monoclinic GaAlB2P4 (#6), under biaxial strain of -0.8% in the (100) plane by MACE-MPA-0 (machine-learned potential) (remark: without LO-TO splitting) -> top zone-centre optical mode 536 cm⁻¹
Pt5Cu (P-62m) by PET-OMat-S (machine-learned potential) -> C44 30.46 GPa, ν (Hill average) 0.403, longitudinal wave speed c_L in a polycrystal 3.843 km/s, aggregate shear-wave velocity V_S 1.552 km/s, Debye temperature Θ_D from the average sound velocity 211.4 K
Sc5Ga3N8 (P4mm) by DFT-r2SCAN -> m_h* (harmonic average over directions) 0.386 mₑ
Zr2Cd (P63/mmc) by DFT-r2SCAN -> crystal density 7.364 g/cm^3, mean nearest-neighbor separation 2.948 Å, lattice constant a 5.024 Å, c-axis lattice parameter 6.083 Å, average distance from the Cd site to its 11 nearest neighbors 3.131 Å
trigonal KSnP (#156) by DFT-PBEsol (remark: doubtful) -> CBM effective mass 0.13 mₑ
Rb4MgP2 (R-3m) by r2SCAN+SOC -> atomic volume 41.2 Å³ per atom
tetragonal RuIrGe2 (#123) by DFT-r2SCAN -> crystal density 12.94 g/cm^3, mean nearest-neighbor separation 2.629 Å, lattice constant a 3.074 Å, c-axis lattice parameter 5.957 Å, average distance from the Ir site to its 8 nearest neighbors 2.647 Å
orthorhombic Sr2InSi (#38) by DFT-HSE06 -> calculated band gap 0.00 eV
TaTi2Mo5 (I4/mmm) by DFT-HSE06 (remark: without LO-TO splitting) -> top zone-centre optical mode 302 cm⁻¹
orthorhombic Co4CuAgAl2 (#65), under biaxial strain of +4.5% in the (001) plane, other dimensions fixed by DFT-r2SCAN -> mean nearest-neighbor separation 2.599 Å, distance from aluminum to the closest atom in its first coordination shell 2.653 Å, longest Al bond length in the first coordination shell 2.753 Å
tetragonal Sn2SiGeO8 (#119) by SevenNet-0 (machine-learned potential) (remark: without LO-TO splitting) -> top zone-centre optical mode 927 cm⁻¹
tetragonal RuSi2 (#140) by PET-OMat-S (machine-learned potential) -> formation enthalpy -0.32 eV atom⁻¹ [observed: RuSi2 (phase not stated): formation enthalpy -16 kcal/mol, or -0.231 eV/atom (298 K)]